Calculated properties

Formula & Symmetry & System & Theory & Remark & Substitution energy [eV] \\
\hline
monoclinic zirconium tantalum iridium silicide ZrTa3Ir4Si4 & Pm, no. 6 & Mo on the Ta site (next to 6 Ir, 5 Si and 4 Ta), 1 out of 6 & DFT (PBEsol) & - & 0.8 \\
rhombohedral barium tungsten oxide Ba3W2O9 & R-3c, no. 167 & Te on the W site, 1 out of 4 & r2SCAN meta-GGA & doubtful & 5.2 \\
tetragonal Rb2KTeH & P4/mmm, no. 123 & As on the Te site, 1 out of 8 & MS0 & doubtful: it includes the strain energy of another functional's geometry & 2.7 \\
monoclinic calcium pyrotantalate (Ca2Ta2O7) & C2/m, no. 12 & vanadium on the Ta site, 1 out of 6 & DFT (PBEsol) & - & 1.5 \\
orthorhombic Ba-La-Pd-Sn compound Ba2LaPd4Sn3 & C222, no. 21 & Cs on the Ba site, 1 out of 6 & r2SCAN+SOC & doubtful: it includes the strain energy of another functional's geometry & 1.9 \\
orthorhombic calcium silver silicide Ca2AgSi3 & Fmmm, no. 69 & Pt on the Ag site, 1 out of 4 & rMS-RPBEl & doubtful: it includes the strain energy of another functional's geometry & -1.7 \\
cubic strontium titanium trioxide & Pm-3m, no. 221 & Si on the O site, 1 out of 24 & DFT (PBEsol) & - & 11.2 \\
SrCu2O2 & I41/amd & Pt substituting for Cu, 1 in 12 & r2SCAN+rVV10 & doubtful: it includes the strain energy of another functional's geometry & 1.0 \\
rhombohedral nickel gold telluride Ni3Au3Te8 & R-3m, no. 166 & Fe on the Au site (4-fold site), 1 out of 6 & DFT (PBEsol) & - & 0.4 \\
SrNb2V2O11 & Cm & Sn substituting for V (site 1 of 2), 1 in 4 & DFT (PBEsol) & - & 6.5 \\
D024 TiPd3 & P63/mmc & Gd substituting for Ti (site 2 of 2), 1 in 12 & r2SCAN meta-GGA & - & -0.7 \\
Ba2Al7Ge & P-4m2 & Pb substituting for Al (site 3 of 5), 1 in 28 & PET-MAD-S 1.6 (machine-learned potential) & - & 0.1 \\
rhombohedral Ta-Mo compound TaMo6 & R-3, no. 148 & Nb on the Ta site, 1 out of 5 & r2SCAN meta-GGA & - & 0.1 \\
orthorhombic Pt-Al compound Pt2Al & Pnma, no. 62 & Ga on the Pt site (site 1 of 2), 1 out of 16 & r2SCAN+rVV10 & doubtful: it includes the strain energy of another functional's geometry & 0.3 \\
orthorhombic Cd3Se2Te & Fdd2, no. 43 & P on the Se site (site 2 of 3), 1 out of 8 & HSE06 hybrid DFT & doubtful: it includes the strain energy of another functional's geometry & 2.6 \\
trigonal Al2NP & P3m1, no. 156 & O on the P site (site 2 of 2), 1 out of 8 & DFT (PBEsol) & - & -3.7 \\